| Crystal | Space group | Method | Result |
|---|---|---|---|
| Cu3PSe3S | Cm | r²SCAN+rVV10 | volumetric mass density 5.28 g/cm^3; decomposition energy ΔE$_{d}$ (compound minus competing phases) 11 meV per atom; cohesive energy 3.62 eV per atom |
| monoclinic Al$_{16}$Zn$_{16}$O$_{15}$N$_{16}$S | Cm, #8 | r²SCANh | formation energy per atom -1.66 eV per atom |